Simulation summary

- TlGeI₃ (Pnma), Mg_Tl center, 1 in every 8 substituted: optPBE-vdW substitution energy 0.6 eV
- SrRh2B2 (Fddd), O substituting for B, 1 in 12: r2SCAN+D3(BJ)-ATM substitution energy -0.5 eV
- T′-phase La₂CuO₄, Re_Cu center, 1 in every 5 substituted: PBEsol substitution energy -0.4 eV
- Mg2ZrTiO6 (P4mm), Ta substituting for Ti, 1 in 4: PBEsol substitution energy 1.5 eV
- Cu3Au-type Ni₃Sn, Zr_Ni center, 1 in every 24 substituted: r2SCAN substitution energy 0.2 eV
- Cu2HgSiS4 (Pmn21), As substituting for Si, 1 in 4: SOGGA11 (remark: doubtful: it includes the strain energy of another functional's geometry) substitution energy 2.7 eV
- Ti₂Rh₄Ni₂B (I4/mmm), vanadium at the titanium position, 1 in every 8 substituted: PBEsol substitution energy 1.5 eV
- AuAgS₄ (P2/c), P_S center (site 1 of 2), 1 in every 16 substituted: optB88-vdW (remark: doubtful: it includes the strain energy of another functional's geometry) substitution energy 0.7 eV
- TiAgZn₆ (P4/mmm), Sc_Ti center, 1 in every 4 substituted: r2SCAN+SOC (remark: doubtful: it includes the strain energy of another functional's geometry) substitution energy -0.4 eV
- Ti₂InN MAX phase, Ga_In center, 1 in every 8 substituted: r2SCAN-L (remark: doubtful: it includes the strain energy of another functional's geometry) substitution energy -0.4 eV
- Ti6Rh7Al16 (Fm-3m), Zr substituting for Ti, 1 in 6: SevenNet-0 (machine-learned potential) substitution energy -0.3 eV
- Y₄RuIr (C2/c), Ta_Y center (12-fold site), 1 in every 16 substituted: r2SCAN substitution energy 1.2 eV
- Pd₆Al₅ (C2/m), Cd_Pd center (13-fold site), 1 in every 18 substituted: r2SCAN+SOC (remark: doubtful: it includes the strain energy of another functional's geometry) substitution energy 0.9 eV
- Sn₂GeSi (P6̄m2), Sb_Si center, 1 in every 8 substituted: BEEF-vdW (remark: doubtful: it includes the strain energy of another functional's geometry) substitution energy 0.2 eV
- chalcopyrite CuAlS2 (I-42d), P substituting for Cu, 1 in 8: HSE06 (remark: doubtful: it includes the strain energy of another functional's geometry) substitution energy 3.6 eV
- MnSb2S4 (P-1), Br substituting for S (site 2 of 4), 1 in 16: TM (remark: not the ground state; doubtful: it includes the strain energy of another functional's geometry) substitution energy 0.7 eV
- Zr₄NbAu₃ (P4/mmm), W_Nb center, 1 in every 4 substituted: HSE06 substitution energy 0.2 eV
- Sc₂HfP₂ (P4/mbm), Se_P center, 1 in every 16 substituted: r2SCAN substitution energy 0.2 eV
- ZrTi2N (Cmmm), Hf substituting for Ti, 1 in 18: r2SCAN+D3(BJ)-ATM+SOC (remark: doubtful: it includes the strain energy of another functional's geometry) substitution energy 0.2 eV
- Cr₆AlP (Pm3̄), Fe_Cr center, 1 in every 24 substituted: PET-OMat-S (machine-learned potential) substitution energy 0.3 eV
- Ca₃Cu₂ (P4/mbm), Pt_Cu center, 1 in every 12 substituted: r2SCAN substitution energy -2.2 eV
- grossite (CaAl₄O₇), Ge_O center (site 1 of 4), 1 in every 28 substituted: rMS-RPBEl (remark: doubtful: it includes the strain energy of another functional's geometry) substitution energy 8.6 eV
- Ti₂AlC MAX phase, Cd_Ti center, 1 in every 16 substituted: r2SCAN substitution energy 3.8 eV
- Pt₂Al₃ (P3̄m1), Na_Al center (6-fold site), 1 in every 18 substituted: rev-vdW-DF2 (remark: doubtful: it includes the strain energy of another functional's geometry) substitution energy 2.0 eV